{"formula": "Co at the Σ3 (111)[1-10] symmetric tilt grain boundary of bcc W", "case": "substituting for W 2.0 Å from the boundary plane, one solute atom per 0.70 nm²", "xc": "r2SCAN", "remark": "this method missed its lab check", "solute binding energy relative to a substitutional site in bulk W, negative if bound [eV]": -0.60}